Calculations on an isolated neutral O–Ru atom pair (lowest-energy electronic solution found, vs. two non-interacting atoms) with scalar-relativistic r²SCAN (remark: not checked against measurements) yield an interaction energy (1 Å apart) of 32.80 eV, an interaction energy (1.1 Å apart) of 16.37 eV, an interaction energy (1.2 Å apart) of 6.757 eV, an interaction energy (1.3 Å apart) of 1.222 eV, an interaction energy (1.4 Å apart) of -2.101 eV and an interaction energy (1.5 Å apart) of -4.093 eV.
Calculations on the etch step *OH + *OH → *O + H2O(g) (H2O forming from OH and a neighbouring OH; once the site has reacted with 2 HF) on bare (100) surface of MgO (cell area 1.41 nm²) with r²SCAN+rVV10 (remark: not checked against measurements; a better way to the gas may need less) yield a desorption energy of the gaseous product of 1.57 eV.